{"formula": "a-InGaZnO₄ obtained at a quenching rate of 270 K ps⁻¹", "case": "Zn atom (bonded to 4 O; 3.84 Å from the defect) at an O vacancy holding two H (charge 0; as two H on metals; the missing O was bonded to 2 In and 2 Ga; nearest metals Ga at 1.8 Å, In at 2.1 Å, Ga at 2.4 Å, In at 2.5 Å and In at 3.6 Å)", "xc": "r2SCAN", "remark": "not checked against measurements; a learned potential made the glass; with the core hole its sign may differ", "initial-state Zn 1s binding-energy shift (relative to its element's mean in the defect-free film) [eV]": 0.11, "initial-state Zn 1s binding-energy shift (relative to the same atom without the defect) [eV]": -0.05}